Simulation summary

According to r2SCAN+rVV10, a Ta atom (bonded to 5 Cl, and to O of the surface) of intact adsorbed TaCl5 on pristine monoclinic HfO2(001) (at a coverage of 0.95/nm²) (remark: the surface is metastable, as it has a lower form; at best metastable, as a reacted form is lower) has a shortest bond length Ta-Cl of 2.31 Å, a longest bond length Ta-Cl of 2.49 Å, a bond length Ta-O (to the surface) of 1.88 Å and a height above the adsorbate-free surface's top heavy atom of 1.6 Å.